First-principles data

When an O vacancy with added N near the interface of amorphous SiO2 on amorphous InGaZnO4 (0.8 Å into the amorphous InGaZnO4 from interface 1) is calculated with DFT-r2SCAN (remark: one site in one model; one charge is only metastable; the glass itself may hold the carrier; includes a wider rearrangement of the stack; an unsure charge correction; the same calculation in HSE06 missed its lab check), the +5/+4 trap level above the valence band edge of amorphous InGaZnO4 is 2.01 eV.

When V_O + S near the interface of a-HfO2 on a-InGaZnO4 (0.0 Å from interface 1 on the amorphous HfO2 side) is calculated with HISS (remark: one site in one model; a metastable level in HSE06; the glass itself may hold the carrier; includes a wider rearrangement of the stack; the same calculation in HSE06 missed its lab check), the +2/+1 trap level above the valence band edge of amorphous InGaZnO4 is 2.68 eV and the +1/0 trap level above the valence band edge of amorphous InGaZnO4 is 2.58 eV.

When an O vacancy with added N near the interface of amorphous Al2O3 on amorphous InGaZnO4 (2.0 Å into the amorphous Al2O3 from interface 1) is calculated with DFT-HSE06 (remark: one site in one model; the defect moves or rebonds away from this site; includes a wider rearrangement of the stack; an unsure charge correction; this method missed its lab check), the +5/+4 trap level above the valence band edge of amorphous InGaZnO4 is 1.60 eV and the +4/-1 trap level above the valence band edge of amorphous InGaZnO4 is 1.92 eV.